Simulation summary

* SiBi4Se7 in P-3m1, trigonal, -1.5% biaxial strain in the (0001) plane: vdW-DF-C09 theoretical energy band gap 0.5 eV